r2SCAN gives β-Mg₂P₂O₇(010) (outermost layer Mg, subsurface 2 O) a specific surface energy of 1.03 J m⁻².
r2SCAN gives rhombohedral In₂O₃(10-11) (outermost layer O, subsurface In) a specific surface energy of 1.71 J m⁻².